r²SCAN run on InGaZnO4 (R3m) with Sb on 11.1% of the Zn sites (1.4×10²¹ cm⁻³), crystal with Ga and Zn in separate layers, periodic array of neutral dopants, at the undoped r2SCAN lattice, site symmetry m (remark: not checked against measurements; another form is close in energy, and other methods may prefer it) finished: ⟨Δa/a⟩ expected on full cell relaxation = 0.624 %, (c − c₀)/c₀ expected on cell optimisation = 1.057 %, linear strain transverse to c on releasing the cell constraint = 0.408 %, lattice strain Δa/a_0 normalised by the number of dopant atoms per unit volume = 4.58 Å3, theoretical strain-only band gap change ΔE_g on doping = -0.083 eV
r²SCAN run on amorphous Ga2O3, Ga atom (bonded to 5 O; 3.19 Å from the defect) at interstitial H (charge -1; as H on metal; nearest metals Ga at 1.6 Å, Ga at 2.5 Å, Ga at 3.0 Å, Ga at 3.2 Å and Ga at 3.3 Å) (remark: not checked against measurements; a learned potential made the glass; usually not the lowest form at this charge; includes a lasting rearrangement of the glass; without the cell's charged background, about 0.2 eV higher per unit of positive charge; with the core hole its sign may differ) finished: Ga 1s XPS binding energy shift (initial-state approximation) referenced to the mean of all Ga sites in the defect-free film = -0.34 eV, Ga 1s binding energy shift without final-state effects, relative to the same atom in the absence of the defect = -0.28 eV
ωB97M-V/SMD//B3LYP-D4 run on aqueous cleavage of the Si-O bond of Si((CH2)3NH2)(OH)2-OSiH3 (a cluster model of a low-k film or a silane's monolayer) by acid hydrolysis with H3O⁺, 3 further explicit waters, etchant at 1 mol/L, associative path (remark: this method missed its lab check) finished: Gibbs free energy barrier at 25 °C (largest rise from the reactants or any preceding minimum) = 89.1 kJ/mol, per-bond log10 TST rate (rate in s⁻¹) for 1 M etchant at T = 25 °C = -2.8, base-10 logarithm of the second-order rate constant per bond in L/(mol·s) from the Eyring equation at 25 °C and infinite dilution = 2.7
PBE0-D4//rev-vdW-DF2 run on solid Y(C11H24N3)(C5H5)2 (C11H24N3 has SMILES CC(C)[N-]C(=NC(C)(C)C)NC(C)C), molecular crystal, space group Pbca, 8 formula units per primitive cell, hypothetical packing copied from the Er analogue (remark: the same calculation in rev-vdW-DF2 missed its lab check on differences between like compounds) finished: magnitude of the static lattice energy (vibrations neglected) = 114.7 kJ/mol, heat of sublimation at 298 K (approximated as static energy − 2RT) = 109.7 kJ/mol, D4 vdW part of the vibrationless sublimation energy = 125.3 kJ/mol
r²SCAN run on aluminum-doped cubic-phase ZnS (F-43m) (Al on 1.56% of Zn sites, 4.0×10²⁰ Al atoms per cm³), periodic array of neutral dopants, at the undoped r2SCAN lattice, no spin-orbit coupling (remark: the same calculation in HSE06 missed its lab check) finished: theoretical ΔE_g on doping (host-like band edges) = -0.012 eV
HSE06 on r²SCAN+rVV10 geometries run on polar orthorhombic (Pca21) ZrO₂ with Gd on 12.5% of the cation sites and F on 6.25% of the anion sites, stress-free, one quasi-random Zr28Gd4O60F4 cell, uniform polarization reversal through the tetragonal structure (remark: not checked against measurements; the tetragonal structure is distorted) finished: energy barrier for polarization reversal = 43.1 meV per formula unit
r²SCAN run on α-cristobalite SiO₂(101) with 2.4 –O–Si(CH₃)₃ and 2.4 OH per nm², one impact of a neutral 25 eV Ar atom, incident along the normal, on a line that passes 1.79 Å from H 0.4 Å above the top and 1.19 Å from H 0.1 Å below the top, slab at 0 K, at the moment of the greatest force on the projectile (remark: not checked against measurements; one trajectory, not a mean) finished: PE vs. resting slab + distant projectile = 13.89 eV
r²SCAN run on amorphous multicomponent oxide with In, Ga and Zn cations in a mole ratio of 2:1:3, O atom (bonded to 1 In and 2 Zn; 3.09 Å from the defect) at interstitial H (charge -1; as H on metal; nearest metals In at 1.8 Å, Ga at 1.9 Å, Zn at 2.5 Å, Zn at 3.2 Å and In at 3.3 Å) (remark: not checked against measurements; a learned potential made the glass; usually not the lowest form at this charge; includes a lasting rearrangement of the glass; without the cell's charged background, about 0.2 eV higher per unit of positive charge; with the core hole its sign may differ) finished: O 1s XPS binding energy shift (initial-state approximation) referenced to the mean of all O sites in the defect-free film = -0.67 eV, O 1s binding energy shift without final-state effects, relative to the same atom in the absence of the defect = -0.10 eV
r²SCAN run on cubic nickel disilicide (NiSi₂) (Fm3̄m), fluorite-type structure, in shear on (001) along [110], other stresses relaxed (remark: past the first instability in r2SCAN) finished: volumetric strain at a shear strain of 31.5% = 4.7 %, volumetric strain at a shear strain of 35% = 5.7 %, volumetric strain at a shear strain of 38.5% = 6.8 %, volumetric strain at a shear strain of 39.4% = 6.9 %
ωB97M-V/C-PCM//B3LYP-D4 run on H₃O⁺-mediated Si–C bond hydrolysis in Si(OH)₃–CH₃ (low-k SiCOH cluster model) in aqueous solution, 4 further explicit waters, etchant at 1 mol/L, dissociative path (remark: this method missed its lab check; a structure keeps a stray imaginary mode; probably too high, as the hydronium must stay beside the bond) finished: Gibbs free energy barrier at 25 °C (largest rise from the reactants or any preceding minimum) = 165.4 kJ/mol, per-bond log10 TST rate (rate in s⁻¹) for 1 M etchant at T = 25 °C = -16.2
HSE run on 4H-SiC (P63mc), interstitial Ru, 4H polytype, charge +1, spin 1/2, about Cs symmetry, nucleus: Si with 4 C at 1.86 to 1.93 Å and 1 Ru at 2.63 Å, 2.63 Å from the atom with the most spin finished: site spin magnetisation (Voronoi-cell integration) = 0.008 electrons, N_s↑ − N_s↓ in the atom's PAW sphere = 0.004 electrons, spin-up minus spin-down p occupation in the atom's PAW sphere = 0.003 electrons
r²SCAN+rVV10//rev-vdW-DF2 run on elementary step H₂O* → OH* + H* on CO-covered Mo(321) with 9.0 preadsorbed CO per nm², 1.11 nm² cell (remark: the same calculation in rev-vdW-DF2 missed its lab check on clean surfaces' barriers; the layer has a lower arrangement that the search missed; the layer rearranges into a higher form than its reference, and a lower one may exist; the search may have missed a lower arrangement of the layer) finished: change in transition-state energy from the clean surface, with both energies relative to the gas = 0.49 eV